Computed values

r2SCAN+rVV10 gives the reaction O-AlMeCl* + N2O → O-AlCl(OMe)* + N2 (oxidant's insertion; following O-H* + AlMe2Cl → O-AlMeCl* + CH4; the grafted Al is bonded to one O and one OH of the surface) on α-cristobalite SiO2(101) with 4.9 single silanols per nm² (1.63 nm² cell) (remark: not checked against measurements) a reactant adsorption energy (negative if bound) of -0.31 eV, an energy of reaction ΔE_r (reactants and products both separated) of -3.36 eV, a reaction energy ΔE from non-interacting reactants to adsorbed products, desorption not included of -3.50 eV and an energy of desorption of the volatile reaction product of 0.13 eV.